First-principles data

* Ti replacing W at the (211) twin in C11b-structured WSi<sub>2</sub>, optimal segregation site, A = 0.85 nm² per solute atom: DFT (r2SCAN) distance between the titanium solute and its closest silicon neighbor 2.45 Å, distance between the titanium solute and its closest tungsten neighbor 3.30 Å, Q<sub>Bader</sub>(Ti solute) 1.21 e, site volume of the Ti solute from Voronoi tessellation 14.2 Å3
* substitutional Ti on Co sites at the Σ11 (113)[1-10] symmetric tilt grain boundary of fluorite-type CoSi<sub>2</sub>, optimal segregation site, A = 0.94 nm² per solute atom: DFT (r2SCAN) distance between the titanium solute and its closest silicon neighbor 2.47 Å, distance between the titanium solute and its closest cobalt neighbor 2.72 Å, Q<sub>Bader</sub>(Ti solute) 1.26 e, site volume of the Ti solute from Voronoi tessellation 13.4 Å3